Within PBE+D3, the (100) face of Al2 B1 P3 in I-4m2, tetragonal (7.2 Å thick) is found to have an ionization potential of 5.28 eV.